With MVS, we obtain for MoCo4Pt in F-43m (remark: doubtful) a density of states within about 0.4 eV of the Fermi level of 1.218 states/eV per atom, a spin polarisation near the Fermi level of -54.61 % and a largest spin moment on one atom of 1.830 μB.